Simulation summary

SnHf3Sr4O12 in P-1, for T = 300 K by DFT-r2SCAN → phonon frequency at 50% of cumulative κ_lat (grain size 100 nm) 79 1/cm, phonon frequency at 90% of cumulative κ_lat (grain size 100 nm) 318 1/cm
RuNbP in Pnma, electrons in the conduction band by r2SCAN + SOC (remark: The undoped crystal's own electrons and holes change the coefficient by 10 μV/K or more up to 10²¹ per cm³ at 300 K, up to 10²¹ at 600 K and up to 10²¹ at 900 K, and the second set's often at heavier doping and lower temperature too. Those values hang on the overlap, and on giving electrons and holes the same relaxation time. r2SCAN can close a real gap. HSE06 gives these bands no gap) → thermoelectric power (TEP) at 600 K with doping of 1e+18 per cubic centimetre -9 μV K⁻¹, thermoelectric power (TEP) at 600 K with doping of 1e+19 per cubic centimetre -9 μV K⁻¹, thermoelectric power (TEP) at 600 K with doping of 1e+20 per cubic centimetre -9 μV K⁻¹, thermoelectric power (TEP) at 600 K with doping of 1e+21 per cubic centimetre -16 μV K⁻¹
SnSr2O2Se2 in C2/m, free holes by r2SCAN + SOC → thermoelectric power (TEP) at 900 K with doping of 1e+18 per cubic centimetre 754 μV K⁻¹, thermoelectric power (TEP) at 900 K with doping of 1e+19 per cubic centimetre 556 μV K⁻¹, thermoelectric power (TEP) at 900 K with doping of 1e+20 per cubic centimetre 359 μV K⁻¹, thermoelectric power (TEP) at 900 K with doping of 1e+21 per cubic centimetre 170 μV K⁻¹
ScBiO3 in R3c, electrons in the conduction band by r2SCAN + SOC → (S²σ/τ)_max at T = 300 K 9.9 ×10¹⁰ W/(m K² s), (S²σ/τ)_max at T = 600 K 23 ×10¹⁰ W/(m K² s), (S²σ/τ)_max at T = 900 K 33 ×10¹⁰ W/(m K² s)
ZrMgN2 in R-3m, for T = 600 K by DFT-r2SCAN → lattice contribution to the thermal conductivity 7.3 W/m·K, lattice thermal conductivity κ_pure of isotopically pure material 7.4 W/m·K, lattice contribution to the thermal conductivity with 100 nm grains 5.7 W/m·K, phononic thermal diffusivity 2.2 mm²/s, isochoric heat capacity Cv 3.36 MJ/(m³ K), Cv-weighted anharmonic phonon linewidth as % of frequency 4.6
SnZrSi2O7 in C2 by DFT-r2SCAN (remark: without LO-TO splitting) → highest phonon wavenumber at q = 0 (without LO–TO splitting) 1027 1/cm
Ta2ThO7 in C2/m by DFT-r2SCAN → constant-volume specific heat capacity at 298 K 0.267 J/(g K)
AlPtZr in P-62c by DFT-r2SCAN → ħω_p 2.1 eV, root-mean-square Fermi velocity 0.20 ×10⁶ m/s, electronic density of states N(EF) for both spin directions 0.79 per eV per atom, electron-phonon coupling strength 0.83, λtr 0.89, energy below which phonons contribute 50% of the transport coupling constant λtr 13 meV